Computed values

1. splitting of surface-bound Mo(N(CH₃)₂)4 into the adsorbates Mo(CH₃NCH₂)(N(CH₃)₂)3 and H on the (110) face of molybdenum carrying 9.1 preadsorbed carbon atoms per nm², 1.75 nm² surface supercell: harmonic transition-state theory on RPBE//rev-vdW-DF2 (remark: the surface itself rearranges; the layer rearranges into a lower form than its reference; it may split as it lands; the layer has a lower arrangement that the search missed; counts from the reactant's rearranged layer; may include a further rebuilding of the surface) log10 of the forward rate coefficient in s⁻¹ at 200 °C 4.5, log10 of the forward rate coefficient in s⁻¹ at 300 °C 5.9, log10 of the forward rate coefficient in s⁻¹ at 400 °C 6.9
2. aqueous ionization of [Fe(C₂H₇O₇P₂)(OH)(H₂O)₄]⁺ to [Fe(C₂H₆O₇P₂)(OH)(H₂O)₃] and H⁺ accompanied by H₂O loss, ligand, in any protonation state: 1-hydroxyethane-1,1-diphosphonate: r²SCAN-D4/SMD//B3LYP-D4 with no outer waters and a literature proton hydration energy (remark: the same calculation in ωB97M-V/SMD missed its lab check; the method's mean absolute error on like measurements is 4.0 log units) acid ionization constant (pK_a) at 25 °C -2.2
3. amorphous multicomponent oxide with In, Ga and Zn cations in a mole ratio of 2:1:2, In atom (bonded to 5 O at 2.08 to 2.15 Å), pristine, quenched model 1: HSE06 on r²SCAN geometries (remark: such values missed their lab check, which had only other elements; a learned potential made the glass) ¹¹⁵In nuclear quadrupole coupling constant (C_Q) 293 MHz
4. monoclinic HfO₂, B in an interstitial position, most stable configuration of each charge state: DFT-r2SCAN (remark: not checked against measurements) lowest diagonal component of the elastic dipole tensor in its principal axes, for charge state +3 and a Fermi level at the valence band edge (positive if it swells the crystal) -3.6 eV, elastic dipole tensor, middle principal component, q = +3, EF at VBM, positive if the defect expands the lattice 14.0 eV, P1 in the +3 charge state for EF = Ev (elastic dipole principal values ordered P1 ≥ P2 ≥ P3, positive for dilatation of the crystal) 17.7 eV
5. gas-phase electron-impact dissociative ionization e + SiF₂ClBr → SiF₂Br⁺ + Cl + 2e: r²SCAN-D4//ωB97X-D3(BJ) (remark: not checked against measurements) 0 K thermochemical threshold energy 13.27 eV
6. gaseous ZnMe(dmae), name: (2-dimethylaminoethoxo)(methyl)zinc: binary-encounter-Bethe (BEB) theory on Hartree-Fock orbitals with an ωB97M-V threshold (remark: not checked against measurements) total electron-impact ionization cross section at 10 eV 0.208 Å², total electron-impact ionization cross section at 12 eV 0.789 Å², total electron-impact ionization cross section at 15 eV 2.18 Å², total electron-impact ionization cross section at 20 eV 5.89 Å², total electron-impact ionization cross section at 30 eV 11.9 Å², total electron-impact ionization cross section at 50 eV 17.5 Å²
7. alpha-quartz SiO2 in P3221, Al on Si's site next to Ga on Si's site, charge -1, C1 symmetry: PBEsol at r²SCAN's lattice mean Al–O distance (defect Al to 3 O neighbours) 1.727 Å
8. gaseous Ru(CO)4(PMe3)⁻, doublet, anion of: tetracarbonyl(trimethylphosphine)ruthenium: ωB97X-D3(BJ) (remark: the ion is at best metastable) ZPVE 3.993 eV
9. corundum (Al₂O₃), Ir-on-Al substitution, M_tot = 0 μ_B at q = 0, M_tot = 1 μ_B at q = -1: DD-r²SCAN (remark: such values missed their lab check) photoluminescence linewidth at 0 K for recombination of a valence-band hole with the defect in charge state -1 0.83 eV
10. cubic diamond (C), Ce substitutional: r²SCAN with HSE06 band edges (remark: not converged with the cell's size; less sure for a partly filled d or f shell; the host's gap may be too narrow; not checked against measurements) (1+/0) CTL above the VBM 1.57 eV, (1+/0) CTL below the CBM 3.73 eV, (0/1-) CTL above the VBM 4.79 eV, (0/1-) CTL below the CBM 0.51 eV
11. Lu₃NiGa₅ in P6̄2m, r²SCAN geometry: DFT-PBEsol ρ₀λ product along a (constant mean free path approximation) 26.8 ×10⁻¹⁶ Ω m², c-axis ρ₀λ figure of merit in the constant-mean-free-path approximation 24.7 ×10⁻¹⁶ Ω m², resistivity times electron mean free path (same λ for all states, from the directional mean of the conductivity) 26.0 ×10⁻¹⁶ Ω m²
12. solid Al2(C7H8NO)2(Me)4 (C7H8NO has SMILES CC([O-])c1ccccn1), hypothetical molecular crystal built by substitution into the Ga analogue's structure, P2/c, 2 f.u. per primitive cell: rev-vdW-DF2 shortest non-bonded Al...C distance between molecules 4.23 Å
13. B-O bond-breaking reaction of water with the borosilicate glass model B(OH)₂-OSi(OH)₃ in aqueous solution, extra explicit H2O: 3, medium: pure water, mechanism: associative: r²SCAN-D4/SMD//B3LYP-D4 (remark: this method missed its lab check) ΔG of the product complex vs. separated reactants (25 °C) 6.8 kJ mol⁻¹
14. monoclinic (P21/c) HfO2 with Si on 18.8% of the cation sites, stress-free, one quasi-random Hf26Si6O64 cell: r²SCAN+rVV10 (remark: not checked against measurements; the monoclinic phase is strongly distorted) bulk modulus (Voigt–Reuss–Hill average) 206 GPa, shear modulus G (VRH) 83 GPa
15. β-Si₃N₄(0001) surface with 6.0 NH₂ and 6.0 NH groups per nm², etch step (*N)SiF3 + H2O(g) + H2O(g) → *NH + H2O(g) + SiF3(OH)(g) (H2O breaking the last Si-N back bond, with a second H2O as the proton's relay; once the site has reacted with 2 HF; the site also has a dative bond), surface unit cell of 1.50 nm²: RPBE//r²SCAN+rVV10 (remark: not checked against measurements; other bonds change too; the by-product is still bonded; the reference surface relaxed to a lower form) final-state energy before desorption, relative to the separated reactants -0.83 eV, combined desorption energy of the two gas-phase products 0.14 eV
16. GaN(0001), with NH2 on three in four of the top Ga atoms and NH3 on the rest, band of the torsion of NH2 bonded to Ga (the highest in wavenumber of 4 such; one mode per cell), 1.0 nm² cell: r²SCAN+rVV10 (remark: the slab has an unscreened polarization field) harm. freq. 600 cm^-1